| Formula | Symmetry | Case | Functional | Remark | net spin moment [μB per atom] |
|---|---|---|---|---|---|
| VTaC₂ | P6̄m2, No. 187 | same cell size and shape as TaNbC₂ | PBEsol | - | 0.20 |
| Ag₃Ni | P6̄m2, No. 187 | - | r2SCAN | doubtful | 0.10 |
| Co₃Ta | Pm3̄m, No. 221 | same cell size and shape as TaIr₃ | LDA | - | 0.45 |
| Cu₂TaTi | P4/mmm, No. 123 | same cell size and shape as TiTaRu₂ | PBE | - | 0.05 |
| NiCu2Pt | F-43m | - | PBE | - | 0.09 |
| VZr | Pm3̄m, No. 221 | - | LDA | - | 0.46 |
| NiLuSb | F4̄3m, No. 216 | same cell size and shape as ScNiSb | PBEsol | - | 0.00 |
| TiF₂ | Fm3̄m, No. 225 | - | HSE06 | - | 0.67 |